Computed values

Ba2AlBiSb in No. 59 by r²SCAN+rVV10 → average atomic basin volume of barium from Bader analysis 30.9 Å^3, average atomic basin volume of aluminum from Bader analysis 20.7 Å^3, average atomic basin volume of bismuth from Bader analysis 51.0 Å^3, average atomic basin volume of antimony from Bader analysis 56.1 Å^3
C6H4N3NaO3S in No. 14 by r²SCAN+rVV10 → average atomic basin volume of sodium from Bader analysis 7.9 Å^3, average atomic basin volume of carbon from Bader analysis 11.6 Å^3, average atomic basin volume of oxygen from Bader analysis 17.1 Å^3, average atomic basin volume of nitrogen from Bader analysis 15.3 Å^3, average atomic basin volume of hydrogen from Bader analysis 6.6 Å^3, average atomic basin volume of sulfur from Bader analysis 5.1 Å^3
La6Co2Au in No. 71 by DFT-r2SCAN → average atomic basin volume of lanthanum from Bader analysis 28.2 Å^3, average atomic basin volume of cobalt from Bader analysis 22.2 Å^3, average atomic basin volume of gold from Bader analysis 38.2 Å^3
Cs3RbTl2I6 in C2/m by r²SCAN+rVV10 → average atomic basin volume of cesium from Bader analysis 41.8 Å^3, average atomic basin volume of rubidium from Bader analysis 30.4 Å^3, average atomic basin volume of thallium from Bader analysis 35.5 Å^3, average atomic basin volume of iodine from Bader analysis 59.5 Å^3